At the r2SCAN + transition-state theory level, hydrogen interstitial defect in amorphous In-Ga-Zn oxide of metal composition In:Ga:Zn = 1:4:1 (S1 (174-atom structural model)) (remark: a learned potential made the glass; the activation energy is too high, to judge by measurements) shows a log₁₀(D / cm² s⁻¹) at 100 °C for EF = E_CBM, including trapping at q = -1 of -18.2, a log₁₀(D / cm² s⁻¹) at 200 °C for EF = E_CBM, including trapping at q = -1 of -14.8, a log₁₀(D / cm² s⁻¹) at 300 °C for EF = E_CBM, including trapping at q = -1 of -12.6 and a log₁₀(D / cm² s⁻¹) at 400 °C for EF = E_CBM, including trapping at q = -1 of -11.1. According to r2SCAN + transition-state theory, an O vacancy in amorphous InGaZnO4 (cooled at 270 K/ps) (168-atom sample no. 6) (remark: a learned potential made the glass; not checked against measurements) has a log₁₀(D / cm² s⁻¹) in charge state +2 at 100 °C of -18.9, a log₁₀(D / cm² s⁻¹) in charge state +2 at 200 °C of -14.9, a log₁₀(D / cm² s⁻¹) in charge state +2 at 300 °C of -12.4 and a log₁₀(D / cm² s⁻¹) in charge state +2 at 400 °C of -10.7. At the HISS + transition-state theory with r2SCAN prefactors level, amorphous gallium zinc oxide (Ga:Zn = 1:1 in atomic ratio) with interstitial hydrogen (S4 (162-atom structural model)) (remark: a learned potential made the glass; the activation energy is too high, to judge by measurements; the highest saddle's energy is only estimated) shows a log₁₀(D / cm² s⁻¹) in charge state +1 at 100 °C of -22.0, a log₁₀(D / cm² s⁻¹) in charge state +1 at 200 °C of -17.6, a log₁₀(D / cm² s⁻¹) in charge state +1 at 300 °C of -14.7 and a log₁₀(D / cm² s⁻¹) in charge state +1 at 400 °C of -12.6. At the HISS + transition-state theory with r2SCAN prefactors level, missing oxygen atom in amorphous In-Ga-Zn oxide with In, Ga and Zn in the atomic ratio 3:2:1 (S4 (174-atom structural model)) (remark: a learned potential made the glass; not checked against measurements; corrected for the glass's own relaxation; a lower path may be missing) shows a log₁₀(D / cm² s⁻¹) in charge state +2 at 100 °C of -25.2, a log₁₀(D / cm² s⁻¹) in charge state +2 at 200 °C of -20.1, a log₁₀(D / cm² s⁻¹) in charge state +2 at 300 °C of -16.8 and a log₁₀(D / cm² s⁻¹) in charge state +2 at 400 °C of -14.4. At the HISS + transition-state theory with r2SCAN prefactors level, amorphous indium zinc oxide (In:Zn = 5:1 in atomic ratio) with interstitial hydrogen (S5 (174-atom structural model)) (remark: a learned potential made the glass; the activation energy is too high, to judge by measurements) shows a log₁₀(D / cm² s⁻¹) in charge state +1 at 100 °C of -19.1, a log₁₀(D / cm² s⁻¹) in charge state +1 at 200 °C of -15.2, a log₁₀(D / cm² s⁻¹) in charge state +1 at 300 °C of -12.6 and a log₁₀(D / cm² s⁻¹) in charge state +1 at 400 °C of -10.8. At the HISS + transition-state theory with r2SCAN prefactors level, an O vacancy in amorphous In-Ga oxide (In:Ga = 2:1) (180-atom sample no. 1) (remark: a learned potential made the glass; not checked against measurements) shows a log₁₀(D / cm² s⁻¹) in charge state +2 at 100 °C of -19.6, a log₁₀(D / cm² s⁻¹) in charge state +2 at 200 °C of -15.6, a log₁₀(D / cm² s⁻¹) in charge state +2 at 300 °C of -13.0 and a log₁₀(D / cm² s⁻¹) in charge state +2 at 400 °C of -11.2. At the r2SCAN + transition-state theory level, hydrogen interstitial defect in amorphous In-Ga-Zn oxide of metal composition In:Ga:Zn = 1:1:4 (mean across samples) (remark: a learned potential made the glass; the activation energy is too high, to judge by measurements) shows a log₁₀(D / cm² s⁻¹) at 100 °C for EF = E_CBM, including trapping at q = -1 of -16.2, a log₁₀(D / cm² s⁻¹) at 200 °C for EF = E_CBM, including trapping at q = -1 of -13.1, a log₁₀(D / cm² s⁻¹) at 300 °C for EF = E_CBM, including trapping at q = -1 of -11.1 and a log₁₀(D / cm² s⁻¹) at 400 °C for EF = E_CBM, including trapping at q = -1 of -9.6. According to HSE06 (relaxed in HSE06) + transition-state theory with r2SCAN prefactors, H interstitial in amorphous In2O3 (S7 (180-atom structural model)) (remark: a learned potential made the glass; the activation energy is too high, to judge by measurements) has a log₁₀(D / cm² s⁻¹) in charge state +1 at 100 °C of -18.4, a log₁₀(D / cm² s⁻¹) in charge state +1 at 200 °C of -14.8, a log₁₀(D / cm² s⁻¹) in charge state +1 at 300 °C of -12.5 and a log₁₀(D / cm² s⁻¹) in charge state +1 at 400 °C of -10.9.